First-principles data

lanthanum gold telluride (LaAuTe2) in #57 by r2SCAN+rVV10 → convex hull distance ΔE_hull 25 meV atom⁻¹, cohesive energy (E_coh) 4.47 eV atom⁻¹, ρ_calc 8.41 g/cm3, formation energy with SOC -1.194 eV atom⁻¹